DFT results

Calculations on Na substituting for Se (site 2 of 2) in epsilon-InSe (P-6m2) (1 in 16) with DD-RSH-CAM yield a theoretical energy of the lowest unoccupied state relative to the highest occupied state of 0.000 eV.
Calculations on an Ag_In center in YCo2In (#51) (sublattice concentration 1/8) with HSE06 yield a DOS near E_F (about ±0.4 eV) of 0.315 states/eV per atom, a near-E_F spin polarization of 24.28 % and a highest spin magnetic moment among all atomic sites of 2.154 μB.
Calculations on Cu2AsSe2S (#36) with r2SCAN yield an average volume per atom of 22 Å³/atom.
With MACE-MPA-0+D3(BJ) (machine-learned potential), we obtain for ordered Mg0.4Cd0.6S0.4Se0.6 (#8) (remark: without LO-TO splitting) a highest-frequency Γ mode without LO–TO splitting of 335 cm-1.
Calculations on Ru3Ge (#194) with r2SCAN (remark: doubtful: the average over energy may be far from the value at the Fermi level itself, and can even change the other way) yield a DOS near E_F (about ±0.4 eV) of 1.268 states/eV per atom.
Calculations on TiMo2Al2 (#127) with rev-vdW-DF2 (remark: doubtful: it includes the strain energy of another functional's geometry) yield a formation enthalpy of -0.2 eV atom⁻¹.
Calculations on ordered Cu2NiSi0.5Ge0.5O5 (#8) with r2SCAN+rVV10 yield a highest spin magnetic moment among all atomic sites of 1.696 μB.
With HSE06, we obtain for V substituting for Ti (5-fold site) in Ti3SiO8 (Cm) (1 in 9) an energy of substitution of 1.7 eV.
Calculations on ordered Ba0.5Sr0.5Zr0.5Ti0.5O3 (#216) with LAK yield an average volume per atom of 14 Å³/atom.
Calculations on tetragonal zircon BiVO4 (I41/amd) with GAM yield a theoretical widest gap in the density of states around E_F of 2.673 eV and a theoretical energy of the lowest unoccupied state relative to the highest occupied state of 2.673 eV.
With PBEsol, we obtain for CdPo (110) (#216) (thickness t = 14.2 Å) a theoretical energy band gap of 0.4 eV.
Calculations on Cd2HgTe3 (010) (#31) (thickness t = 13.8 Å) with Stillinger-Weber (force field) yield a surface energy σ of 0.4 J/m^2.